Computed values

According to rev-vdW-DF2, the reaction Ta(CH3OH)(CH3O)3(NH2)* → Ta(CH3O)3(NH2)* + CH3OH* on N-terminated ε-TaN(10-11) has a Ta-O bond length in the transition state (breaking bond) of 2.79 Å, a transition-state imaginary-mode wavenumber with immobile slab atoms, sign dropped of 79 cm^-1, a net adsorbate charge at the transition state from Bader analysis of -0.30 e and a ZPVE correction to the forward barrier height of -0.04 eV.